Within r2SCAN on HSE06 geometries, a Fe dopant on an Y site (FeY) in cubic Y2O3 (Ia-3) (charge -2, spin 3/2, on the Y site with 6 O at a mean 2.28 Å, about C1 symmetry, nucleus: Y with 6 O at 2.23 to 2.35 Å, 3.27 Å from the atom with the most spin) (remark: hardly checked against measurements for such a metal; the isotropic part lacks core polarization) is found to have an isotropic part of the ⁸⁹Y hyperfine tensor of 4.32 MHz and an Y-89 axial HFCC b (A∥ = a_iso + 2b) of 0.25 MHz.